Calculated properties

SiO2 on Si(001) under 1.5% biaxial compression, Si atom (bonded to 1 H at 1.47 Å and 3 O at 1.61 to 1.63 Å; 3.6 Å into the amorphous SiO2 from the interface) in a stack
functional: PBEsol ΔSCF on HSE06 geometries
remark: atoms' shifts narrowly missed their lab check; one small model of the interface; the frozen core made Si's shifts 12% too large in test molecules; includes this model's interface dipole
core-level shift (CLS) of Si 2p from its mean binding energy at interior sites of the silicon layer: 3.35 eV
initial-state Si 2p CLS (vs. Si interior average): 1.07 eV
final-state part of the Si 2p CLS (vs. Si interior mean): 2.28 eV

In-Ga-Zn oxide (amorphous, 1:3:2 metal atomic ratio), 12 O atoms (those within 4 Å of the defect) at an O vacancy holding one H (charge +1; as H on metal; the missing O was bonded to 2 Ga and 1 Zn; nearest metals Ga at 2.0 Å, Ga at 2.0 Å, Zn at 2.9 Å, Ga at 3.2 Å and Ga at 3.3 Å)
functional: r²SCAN
remark: not checked against measurements; a learned potential made the glass; without the cell's charged background, about 0.2 eV higher per unit of positive charge
site-averaged initial-state O 1s CLBE shift relative to the same sites without the defect: 0.13 eV